Calculated properties

1. beta-Si3N4 in P63/m, point defect As_N, N(6h) site, charge state 0, As displaced off-site on relaxation, isotropic average: PBEsol (partly with r2SCAN force constants) + T-matrix and Boltzmann transport (remark: the same calculation in r2SCAN missed its lab check; may not be converged in the phonon mesh; this method makes the pure crystal's conductivity far too high) phononic thermal conductivity at 300 K with 1 × 10¹⁷ defects per cubic centimeter 162 W/m·K, lattice thermal conductivity at 300 K for a defect concentration of 1 × 10¹⁸ cm⁻³ 157 W/m·K, lattice heat conductivity for 1 × 10¹⁹ defects per cubic centimeter at 300 K 126 W/m·K, phononic thermal conductivity at 300 K with 1 × 10²⁰ defects per cubic centimeter 60.3 W/m·K
2. cubic BP, point defect Si_i, neutral defects at 1e20 cm⁻³: r2SCAN + T-matrix and Boltzmann transport (remark: this method missed its lab check) phonon thermal conductivity at 300 K including only the defect's force-constant perturbation and not its mass 185 W/m·K